Q: What does DFT (r2SCAN) give for Si: silicon with 1 Ge and 1 P added, and 3 Si removed, in charge state −2, structure 29c8d9?
A: The ΔE vs. initial structure is -0.97 eV.